First-principles data

[hybrid DFT (HSE06)] BaAu2Sn2 (space group I4/mmm, #139), in the unit cell of BaAu2Ga2: electronic density of states near the Fermi level (within about 0.2 eV) = 0.357 states/eV per atom
[hybrid DFT (HSE06)] NiAl4 (space group R-3m, #166): electronic density of states near the Fermi level (within about 0.2 eV) = 0.306 states/eV per atom
[DFT (r2SCAN)] rock-salt InP (space group Fm-3m): electronic density of states near the Fermi level (within about 0.2 eV) = 0.505 states/eV per atom, average vF = 7.011 10⁵ m/s, directionally averaged bare plasma frequency = 6.223 eV, directionally averaged resistivity–mean free path product = 10.54 10⁻¹⁶ Ω m²
[DFT (LDA)] rocksalt zirconium nitride, +1.6% biaxial (110) strain at constant perpendicular cell length: electronic density of states near the Fermi level (within about 0.2 eV) = 0.329 states/eV per atom, average vF = 10.16 10⁵ m/s, strain energy Es = 11.35 meV/atom, average in-plane stress (tensile positive) = 9.813 GPa
[BEEF-vdW] Ge3Si2C (space group I-4m2), at 2.5 GPa: electronic density of states near the Fermi level (within about 0.2 eV) = 0.033 states/eV per atom
[MS1] TaV5 (space group Cmmm): electronic density of states near the Fermi level (within about 0.2 eV) = 1.653 states/eV per atom
[DFT (PBEsol)] L12 VCo3: electronic density of states near the Fermi level (within about 0.2 eV) = 0.850 states/eV per atom, average vF = 2.802 10⁵ m/s
[revTPSS] HfNbMo2 (space group Pm, #6): electronic density of states near the Fermi level (within about 0.2 eV) = 0.966 states/eV per atom, average vF = 4.483 10⁵ m/s